Calculations on the In2Ag2TeS3 (001) surface (C2) (top layer Ag, then Te, from the bulk band edges) with r2SCAN+rVV10 yield an EA of 4.74 eV.